DFT results

LDA run on HfNbTiO6 (space group #156) finished: density of states within about 0.2 eV of the Fermi level = 0.480 states/eV per atom, spin polarisation near the Fermi level = 76.46 %, largest spin moment on one atom = 0.319 μB
LDA run on YGa2AlN4 (space group I-4m2) (remark: doubtful: the gap is so narrow that the bands may be crossed or inverted) finished: theoretical smallest direct gap = 0.308 eV
GGA-PBEsol run on YPt2InP (space group #129) finished: energy of formation = -0.78 eV/atom
PBE+D3(BJ) run on PbSiP2 (space group #156), under 8 GPa pressure (remark: without LO-TO splitting) finished: top optical phonon = 537 cm-1
GGA-PBEsol run on FePdCo2 (space group #139) finished: density of states within about 0.2 eV of the Fermi level = 0.951 states/eV per atom, mean Fermi velocity = 3.271 10⁵ m/s, spin polarisation near the Fermi level = -69.99 %, largest spin moment on one atom = 2.769 μB
PBE+D3(BJ) run on Cs2Pb2Cl3I3 (space group #115), under 3 GPa pressure finished: volume = 39.3 Å³/atom
GGA-PBEsol run on MgZn5Te6 (space group #25) finished: volume = 28.8 Å³/atom
MACE-MPA-0+D3(BJ) (machine-learned potential) run on PbYGaO4 (space group #107) finished: bulk modulus = 138 GPa